First-principles data

ZnCd₅Te₆ (#157), biaxially strained by +2% in the (0001) plane, cell otherwise fixed
functional: Stillinger-Weber (force field)
elastic strain energy: 8.431 meV atom⁻¹
average in-plane stress (tensile positive): 1.995 GPa

CoNi3Si8 (Pmmm), +3.6% uniaxial strain along [001]
functional: GFN1-xTB (tight binding)
elastic strain energy: 4.046 meV atom⁻¹
σ (uniaxial, tension positive): 2.254 GPa